First-principles data

At the PBEsol level, rhombohedral InGa3Al3Sb7 [R3m] shows a mean atomic volume of 29.7 A^3/atom.